Simulation summary

hydroxylated wurtzite ZnO(0001) with 5.6 bridging OH per nm², etch step *Zn + *OH + HF(g) + NH3(g) → *Zn-F + H2O(g) + NH3(g) (HF turning OH into H2O, with NH3 as the proton's relay), 1.08 nm² slab model by RPBE//r2SCAN+rVV10 (remark: not checked against measurements; a higher saddle may lie on the way; a lower path may exist; the polar slab has an unscreened field; the saddle covers only a later part of the step; the saddle covers only part of the step) → reverse activation energy relative to the adsorbed products 0.36 eV
amorphous mixed oxide of indium, gallium and zinc in the atomic proportions 3:2:1, O atom (bonded to 2 In and 2 Zn; 2.53 Å from the defect) at an O vacancy holding one H (charge -1; as H on metal; the missing O was bonded to 1 In, 1 Ga and 2 Zn; nearest metals Ga at 1.8 Å, Zn at 1.8 Å, In at 2.4 Å, Zn at 2.4 Å and Ga at 2.6 Å) by HSE06 on r2SCAN geometries (remark: such values missed their lab check; a learned potential made the glass; it may ionize in a larger cell; metals trap two of the electrons, and in HSE06 such forms are almost never as stable as charge +1) → electric quadrupole coupling constant C_Q of the O-17 nucleus 2.48 MHz
an adlayer of C2H5 on Al-terminated D023-ZrAl3(110), 1.47 nm² cell by rev-vdW-DF2 (remark: not checked against measurements; the surface itself rearranges) → mean energy of formation per adsorbate from CH4(g) and H2(g) at 8.2 per nm² 1.42 eV
adsorbate-free Al (111) facet, N atom (bonded to 2 H and N) of intact adsorbed N2H4, θ = 0.91 nm⁻² by PBEsol ΔSCF on r2SCAN+rVV10 geometries (remark: its lab check passed, but had no case like this) → N 1s BE (vs. EF, one-point calibration to experiment) 400.19 eV
GaP, (Mg_Ga–H_i) defect complex, charge -1, spin 1/2, about Cs symmetry, nucleus: P with 1 H at 1.55 Å, 3 Ga at 2.34 to 2.49 Å and 1 Mg at 2.49 Å, 2.49 Å from the atom with the most spin by r2SCAN on HSE06 geometries (remark: this charge is never the stable one) → net unpaired spin inside the atomic Voronoi polyhedron 0.145 electrons
trigonal W2C (P-31m), interstitial beryllium diffusion by r²SCAN (remark: not checked against measurements) → migration energy in the (001) plane 2.11 eV, migration barrier in all three dimensions 2.65 eV, formation energy of the highest transition state for Be migration, referenced to bulk Be 3.79 eV
amorphous In-Zn-O with In:Zn = 1:2, O atom (bonded to 1 In and 3 Zn; 1.90 Å from the defect) at interstitial H (charge -1; as a hydroxyl; nearest metals Zn at 2.4 Å, Zn at 2.5 Å, Zn at 2.5 Å, Zn at 2.5 Å and In at 3.1 Å) by HSE06 on r2SCAN geometries (remark: such values missed their lab check; a learned potential made the glass; it may ionize in a larger cell; metals trap two of the electrons, and in HSE06 such forms are almost never as stable as charge +1; includes a lasting rearrangement of the glass) → electric quadrupole coupling constant C_Q of the O-17 nucleus 3.53 MHz
cubic Y2O3, (Al_Y–Hf_Y) defect complex, charge 0, spin 1/2, on the Y site with 6 O at a mean 2.28 Å and the Y site with 6 O at a mean 2.28 Å, about C1 symmetry, nucleus: Y with 6 O at 2.24 to 2.52 Å, with the most spin by HSE06 (remark: hardly checked against measurements for such a metal; the orbital term is left out, and may be large; the isotropic part lacks core polarization) → smallest-magnitude principal value of the ⁸⁹Y hyperfine tensor -58.1 MHz, ⁸⁹Y hyperfine A-tensor eigenvalue of second-largest magnitude -58.8 MHz, ⁸⁹Y HFC principal value (largest in magnitude) -64.8 MHz
hydroxylated α-Al2O3(0001), with 15.3 bridging OH per nm², band of the bend of OH bonded to two Al (the highest in wavenumber of 3 such; one mode per cell) at the reacting site after the step O-H* + O-Hf(OH)3* → (O)2Hf(OH)2* + H2O (earlier: HfCl4 binds at O-H and loses Cl as HCl, then H2O replaces the grafted group's Cl with OH, releasing HCl (three times)), 1.4 nm² cell by PBEsol (remark: not checked against measurements; the product may have lower forms) → IR band intensity per simulation cell (electric field along the surface normal) 19 km/mol
antimonselite (Sb2Se3), W_i by r2SCAN+rVV10 (remark: the guest may have taken a host atom's site) → net atomic charge of W from Bader analysis, defect charge state +2 1.22 e
the reaction NH2* + O* → NH* + OH* on Al/Ru-terminated RuAl(110) by harmonic transition-state theory on RPBE//rev-vdW-DF2 → log10(kf/s⁻¹) at 200 °C, per site at unit coverages 3.5, log10(kf/s⁻¹) at 300 °C, per site at unit coverages 5.1, log10(kf/s⁻¹) at 400 °C, per site at unit coverages 6.3, log10 of the backward rate constant in site⁻¹ s⁻¹ at 300 °C and unit coverages 5.5
Al(CH3)3 adsorbed on the mixed aluminum/rhodium-terminated (110) face of RhAl already covered with 3.0 PF3 species per square nanometer, lateral cell area: 1.01 nm² by rev-vdW-DF2 (remark: a bond is so stretched that an adsorbate may be little more than its pieces; an adsorbed state may be short-lived) → Bader net charge Q_ads 0.40 e, adsorption-induced work function shift Δφ -0.16 eV, highest harmonic vibrational frequency of the adsorbate 3070 1/cm